Q: What does AM05 give for Sn4GeSe6 in C2/m (remark: doubtful: it includes the strain energy of another functional's geometry)?
A: The mixing enthalpy with respect to C2/m Sn₅Se₆ and C2/m Ge₅Se₆ is 4.352 meV atom⁻¹.